When ordered MgZr₀.₂₅Ti₀.₇₅O₃ (No. 2) is calculated with MACE-MPA-0 (machine-learned potential) (remark: doubtful: the cell and its end members may not have kept one structure), the E_mix (ref. MgTiO₃ and MgZrO₃, both Pnma) is 8.491 meV atom⁻¹.

We ran rSCAN on ordered MgZr₀.₇₅Ti₀.₂₅O₃ (No. 2) (remark: doubtful: it includes the strain energy of another functional's geometry) and found that its E_mix (ref. MgTiO₃ and MgZrO₃, both Pnma) is 9.217 meV atom⁻¹.